Pmc21 MgZnO2 doped with 2.6×10^21 cm^-3 Ce on Mg sites (12.5% substitution), ordered alloy phase, periodic dopants in the neutral charge state, undoped r2SCAN lattice vectors, spin-orbit effects omitted / LAK on r2SCAN geometries (remark: not checked against measurements) / unfolded-band spectral weight at kF 73 % / Ce band character at EF 25 % / site-projected band weight at the Fermi surface (replaced atom, before doping) 1.1 %
2H-MoS2 (space group P63/mmc) with Re replacing 3.12% of the Mo atoms (5.8×10²⁰ cm⁻³), bulk layered material, ordered neutral dopants, lattice constants fixed at pristine r2SCAN+rVV10 values, SOC neglected / TASK on r2SCAN+rVV10 geometries (remark: not checked against measurements) / unfolded-band spectral weight at kF 70 % / Re band character at EF 12 % / site-projected band weight at the Fermi surface (replaced atom, before doping) 2.3 %
bulk BAs (F-43m) in which Mg substitutes for 3.12% of the B (N_Mg = 1.1×10²¹ cm⁻³), periodic charge-neutral doping, pristine r2SCAN lattice constants, SOC not included / LAK on r2SCAN geometries (remark: not checked against measurements) / unfolded-band spectral weight at kF 61 % / Mg band character at EF 3.1 % / site-projected band weight at the Fermi surface (replaced atom, before doping) 1.4 %
wurtzite-structure CdS (P6₃mc) with an Ga concentration of 1.2×10²¹ cm⁻³, i.e. 6.25% of the Cd replaced, neutral dopants in a periodic supercell, lattice constants fixed at the undoped r2SCAN+rVV10 values, without SOC / TASK on r2SCAN geometries (remark: not checked against measurements) / unfolded-band spectral weight at kF 52 % / Ga band character at EF 28 % / site-projected band weight at the Fermi surface (replaced atom, before doping) 3.3 %
F-43m CdTe host with antimony incorporated at 6.25% of the tellurium lattice positions (9.0×10²⁰ cm⁻³), neutral dopants in a periodic supercell, lattice constants fixed at the undoped r2SCAN+rVV10 values, without SOC / TASK on r2SCAN geometries (remark: not checked against measurements) / unfolded-band spectral weight at kF 61 % / Sb band character at EF 23 % / site-projected band weight at the Fermi surface (replaced atom, before doping) 5.2 %